DFT results

HfGeW2O10 (space group Pmm2, orthorhombic) (-2% biaxial strain in the (001) plane) was studied in SevenNet-l3i5 (machine-learned potential), where its total energy per atom referenced to zero strain equals 14.83 meV atom⁻¹ and its mean in-plane stress (negative in compression) equals -9.258 GPa.
Within GGA-PBE, Ga3InSb4 (space group Pmm2, orthorhombic) (+1.8% shear strain between [001] and [100]) is found to have a total energy per atom referenced to zero strain of 0.942 meV atom⁻¹ and a τ_shear of 0.555 GPa.